| compound | space group | case | functional | E_vac − E_CBM [eV] |
|---|---|---|---|---|
| CuPt-ordered In0.5Ga0.5P | R3m | (11-20) slab, 4.0-Å-thick slab | LDA | 3.93 |
| tetragonal bismuth oxychloride | - | two-dimensional structure, 2-layer | PBE+D3(BJ) | 4.78 |